Computed values

formula, space group, system, functional, electron band mass [m₀]
ordered Si₂.₅Ge₀.₅N₄, "Pm, No. 6", "+3% biaxial strain parallel to (001), zero out-of-plane strain", DFT-PBE, 0.41